First-principles data

At the r²SCAN+rVV10 shifted to the HSE06 gap level, C14H15O22S4Sc3 in P-1 shows a n(589 nm) at 26° from the a axis of 1.61, a refractive index at 589 nm for light polarized at 41° to b of 1.84 and a n(589 nm) at 38° from c of 1.88.
According to r²SCAN shifted to the HSE06 gap, CsN₃S₂O₄ in P2₁/c, #14 has a n(589 nm) at 20° from c of 1.64, a refractive index along the b axis at 589 nm of 1.91 and a n(589 nm) at 40° from the a axis of 1.99.
At the r²SCAN shifted to the HSE06 gap level, CmSiS3 in P21/c shows a n(589 nm) at 47° from c of 2.56, a n(589 nm) at 13° from the a axis of 2.58 and a refractive index along the b axis at 589 nm of 2.58.
According to r²SCAN+rVV10 shifted to the HSE06 gap, SrCa₂BiP in P4/mmm, #123 has a refractive index at 589 nm (E ⊥ c) of 3.55 and a n (E ∥ c, λ = 589 nm) of 3.78.